We ran DFT-r2SCAN on V$_2$CuSe$_2$S$_2$ (#216) and found that its spin polarization ratio at the Fermi level is 86 %.